formula, case, method, remark, result
SiH2F adsorbed on Si-terminated hexagonal MoSi2(10-11), -, optB88-vdW//rev-vdW-DF2, "the same calculation in rev-vdW-DF2 missed its lab check; the surface itself rearranges; a pose with a barely broken bond is lower; some starts fell apart, so it may be short-lived", "formation energy relative to HF(g), SiH4(g) and H2(g) -1.79 eV"
Me-amd adsorbed on Ni(111), "Me-amd: N,N'-dimethylacetamidinate", r2SCAN+rVV10//rev-vdW-DF2, the same calculation in rev-vdW-DF2 missed its lab check, "formation energy relative to CH4(g), NH3(g) and H2(g) 3.42 eV"
Cl on O's site in amorphous InGaZnO4, "at an O site originally bonded to Ga at 1.93 Å, Zn at 1.95 Å, Ga at 1.97 Å, Fermi level at the conduction band minimum, against ½Cl2 and ½O2", HSE06 (relaxed in HSE06), a learned potential made the glass; not checked against measurements; one site in one model; includes a lasting rearrangement of the glass, "E_form, charge state -1 2.84 eV"
CH3NC(CH2)NCH2 on the Si-terminated (111) surface of NiSi2, -, optB88-vdW//rev-vdW-DF2, the same calculation in rev-vdW-DF2 missed its lab check, "formation energy relative to CH4(g), NH3(g) and H2(g) 4.00 eV"
Ta(NH)I5 adsorbed on N-terminated ε-TaN(10-11), -, r2SCAN+rVV10//rev-vdW-DF2, "the same calculation in rev-vdW-DF2 missed its lab check; may include the slab's own magnetism; a pose with a barely broken bond is lower; some starts fell apart, so it may be short-lived", "E_f (vs. Ta(s), HI(g), NH3(g), H2(g)) -8.50 eV"
SiCl on Si/Ti-terminated Ti5Si3(0001), -, r2SCAN+rVV10//rev-vdW-DF2, "the same calculation in rev-vdW-DF2 missed its lab check; run without spin, with rev-vdW-DF2's change with spin added; the program warned about an electronic state", "formation energy relative to SiH4(g), HCl(g) and H2(g) -1.74 eV"
O vacancy near an interface of the HfO2/SiO2/Si(001) stack, "0.1 Å into the amorphous SiO2 from interface 2, the first interface of SiO2 with HfO2, at a site bonded to 2 Hf + 1 Si, Fermi level at the VBM of Si, against O2 molecules", r²SCAN, one site in one model; not checked against measurements, E_form(q = 0) 5.77 eV
SiCl3 adsorbate on Mo(110), -, rev-vdW-DF2, "this method missed its lab check; some starts fell apart, so it may be short-lived", "formation energy relative to HCl(g), SiH4(g) and H2(g) -4.47 eV"
Al(CH2CHCH2)Cl on Al/Ir-terminated IrAl(110), -, r2SCAN+rVV10//rev-vdW-DF2, the same calculation in rev-vdW-DF2 missed its lab check, "E_f (vs. Al(s), CH4(g), HCl(g), H2(g)) -0.58 eV"
"fluorine incorporated in place of oxygen in an amorphous oxide of In, Ga and Zn in the atomic ratio 1:1:2", "site mean, E_F set to the CBM, μ values = ½E(F2) and ½E(O2)", HISS, a learned potential made the glass; not checked against measurements, "E_form, charge state +1 -0.27 eV"
SiOC(CH3)(CHC(CH3)(O)) adsorbed on the Si termination of PtSi(011) (unit cell with b < a < c), -, rev-vdW-DF2, this method missed its lab check, "formation energy relative to CH4(g), H2O(g), SiH4(g) and H2(g) 3.00 eV"
"near-interfacial V_O in an amorphous ZrO2/Al2O3 bilayer, both layers amorphous", "with the Fermi level at the a-ZrO2 VBM and O2 molecules as reference state, 0.1 Å into a-Al2O3 from interface 1, bonds to 1 aluminum and 2 zirconium", HISS, one site in one model; a nearby site is lower; a lower state of another sort isn't counted; not checked against measurements, E_form(q = 0) 6.99 eV
F at an interstitial site in amorphous In-Ga-Zn oxide (In:Ga:Zn = 1:3:6 at. ratio), "site where it relaxes to a fluoride ion in the -1 charge state, d(F–In) = 2.11 Å, d(F–Zn) = 2.16, 2.26 Å, E_F = E_C, μ_F = ½E(F2)", r²SCAN, a learned potential made the glass; not checked against measurements; one site in one model, "E_form, charge state -1 -3.24 eV"
interstitial O near the interface of amorphous Al2O3 on amorphous InGa3Zn2O8, "1.2 Å into the amorphous Al2O3 from interface 2, bonded to 1 Ga + 1 O + 1 Zn at charge +2, bonded to 2 Al + 1 Zn at charge -2, Fermi level at the VBM of amorphous InGa3Zn2O8, against O2 molecules", HSE06, one site in one model; includes a wider rearrangement of the stack; not converged with the cell's size; not checked against measurements, E_form(q = -2) 4.94 eV
interstitial H near the interface of pseudomorphic Al0.25Ga0.75N on GaN(0001), "2.7 Å into the GaN from interface 1, the Ga face, (0001), of GaN against Al0.25Ga0.75N, bonded to 1 N at charge +1, bonded to 3 Ga at charge -1, Fermi level at the VBM of GaN, against H2 molecules", r²SCAN, one site in one model; not checked against measurements, E_form(q = 0) 2.93 eV; E_form(q = -1) 4.42 eV
N_O in a-In2O3, "former O site (4 × In, originally 2.17, 2.18, 2.29, 2.37 Å), E_F at CB edge, vs. 1/2 N2 and 1/2 O2", HSE06 (relaxed in HSE06), "a learned potential made the glass; not checked against measurements, and a related check on crystals missed; one site in one model", "E_form, charge state +1 4.47 eV; E_form, charge state 0 4.69 eV; E_form, charge state -1 4.72 eV"